First-principles data

formula	system	functional	remark	result
reaction Ir(acac)3* + O* → Ir(acac)2* + CH3C(O)2CHC(CH3)O* on Ir(111)	acac: acetylacetonate	harmonic transition-state theory on RPBE//rev-vdW-DF2	the path may rise further; the barrier may be far too high, as the path may not begin at the reactant's lowest pose; only an estimate, as no saddle converged	log10 of the forward rate constant in s⁻¹ (200 °C, per site at unit coverages) -6.2; log10 of the forward rate constant in s⁻¹ (300 °C, per site at unit coverages) -2.8; log10 of the forward rate constant in s⁻¹ (400 °C, per site at unit coverages) -0.5; log10 of the backward rate constant in s⁻¹ (300 °C, per site at unit coverages) -6.1
the reaction SiI3OC(CH3)(CHC(CH3)(O))* → SiI2OC(CH3)(CHC(CH3)(O))* + I* on Si-terminated CoSi2(111)	-	harmonic transition-state theory on rev-vdW-DF2	this method missed its lab check on barriers; a lower, chelated state may have been missed	log10 of the forward rate constant in s⁻¹ (200 °C) 8.9; log10 of the forward rate constant in s⁻¹ (300 °C) 9.7; log10 of the forward rate constant in s⁻¹ (400 °C) 10.2
reaction Ru(chd)(CO)3* → Ru(chd)(CO)2* + CO* on Ru/Si-terminated CsCl-type RuSi(110) precovered with 12.9 Si per nm²	1.7 nm² cell, chd: 1,3-cyclohexadiene	harmonic transition-state theory on rev-vdW-DF2	this method missed its lab check on clean surfaces' barriers; may be too fast, as any rise to the separated fragments isn't counted	log10 of the forward rate constant in s⁻¹ (200 °C) 1.8; log10 of the forward rate constant in s⁻¹ (300 °C) 3.4; log10 of the forward rate constant in s⁻¹ (400 °C) 4.6; log10 of the reaction probability per collision from the gas (300 °C) -8.2
loss of one I atom from adsorbed SiClI to the surface, forming SiCl* and I*, on Si-terminated NbSi$_{2}$(10$\bar{1}$2)	-	harmonic transition-state theory on rev-vdW-DF2	this method missed its lab check on barriers; the saddle has no imaginary mode on a rigid slab; the surface itself rearranges	log10 of the forward rate constant in s⁻¹ (200 °C) 12.6; log10 of the forward rate constant in s⁻¹ (300 °C) 12.5; log10 of the forward rate constant in s⁻¹ (400 °C) 12.5; log10 of the backward rate constant in s⁻¹ (300 °C, per site at unit coverages) 4.2